Calculations on the reaction C8H17S* → C8H17* + S* at a full inhibitor layer of 1-octanethiol (bound by OctSH → C8H17S* + ½ H2; 6.1 per nm²) on pristine W(110) (1.48 nm² cell) with r²SCAN+rVV10 yield a Bader partial charge on the reacting W atom in the transition-state structure of 0.20 e, a Bader partial charge on the reacting C atom in the transition-state structure of -0.19 e and a Bader partial charge on the reacting S atom in the transition-state structure of -0.86 e.